europium magnesium osmium hydride EuMg₂OsH₈ (P3̄m1, #164)
functional: r²SCAN shifted to the HSE06 gap
theoretical absorption onset relative to the band gap: 0.37 eV
direct-transition absorption onset at α = 10 × 10⁴ cm⁻¹: 3.00 eV
absorption coefficient at 589 nm from direct transitions: 0.00 per μm
photovoltaic efficiency limit of a 0.5 μm film from direct optical transitions: 10.6 %

HfSnSe4 (C2/m)
functional: r²SCAN+rVV10
DOS(EF): 0.12 per eV per atom

MgZr2Pd2 (P4/mbm)
functional: r2SCAN
4d-projected electron count per Zr site in the occupied bands: 3.1
mean energy of the filled zirconium 4d states measured from the Fermi level: -2.08 eV
4d-projected electron count per Pd site in the occupied bands: 9.2
mean energy of the filled palladium 4d states measured from the Fermi level: -3.90 eV

intermetallic V₂CoPt₂ (C2/m, #12)
functional: r2SCAN
V 3d contribution to N(EF) in states per eV per V atom: 1.01
Co 3d contribution to N(EF) in states per eV per Co atom: 0.52
Pt 5d contribution to N(EF) in states per eV per Pt atom: 0.25

CoSb2-type RhP₂
functional: HSE06
theoretical Eg (direct): 1.15 eV
theoretical Eg (with SOC): 0.82 eV
experiment: optical gap 1.0 eV (300 K, direct, approximate)

Cu₃SF₂ (Imm2, #44)
functional: r2SCAN
main component Vzz of the EFG tensor at S: 4.11 ×10²¹ V/m²
ηQ(S): 0.05
S quadrupolar coupling magnitude: 6.90 MHz
position of the highest-frequency peak in the sulfur NQR spectrum: 3.45 MHz
main component Vzz of the EFG tensor at F: 1.76 ×10²¹ V/m²
ηQ(F): 0.70

RhHfTe4 (P2/m)
functional: r²SCAN+rVV10
4d-projected electron count per Rh site in the occupied bands: 8.3
mean energy of the filled rhodium 4d states measured from the Fermi level: -2.69 eV
5d-projected electron count per Hf site in the occupied bands: 2.9
5s-projected electron count per Te site in the occupied bands: 1.8
mean energy of the filled tellurium 5s states measured from the Fermi level: -11.26 eV
5p-projected electron count per Te site in the occupied bands: 4.2

yttrium zirconium nitride Y₂ZrN₃ (I4/mmm, #139)
functional: r2SCAN
Zr–N nearest-neighbor distance: 2.28 angstrom
Y–N nearest-neighbor distance: 2.36 angstrom

cesium magnesium manganese oxide CsMg₄Mn₆O₁₅ (Im3̄m, #229)
functional: r²SCAN+U
avg. Bader charge (Cs): 0.88 e
avg. Bader charge (Mg): 1.76 e
avg. Bader charge (Mn): 1.89 e
avg. Bader charge (O): -1.28 e

ordered ZrBr₁.₅Cl₁.₅ (P6̄2m, #189)
functional: r²SCAN+rVV10
density of states effective mass for electrons: 4.6 mₑ
NC (300 K): 2.5e+20 cm⁻³
E_CB2 − E_CB1: 0.10 eV
hole effective mass mh*: 0.26 mₑ
hole density-of-states effective mass: 4.2 mₑ
300 K effective density of valence-band states NV: 2.2e+20 cm⁻³

lanthanum bismuth sulfide La₆BiS₄ (Cmcm, #63)
functional: r²SCAN+rVV10
net magnetic moment μ: 0.0 μB/atom

Cs3Ac3PuS8 (R-3m)
functional: r²SCAN+rVV10
Pu-projected spin moment magnitude from a calculation with spin-orbit coupling: 3.82 μ_B
total ms (with SOC): 3.85 μB per formula unit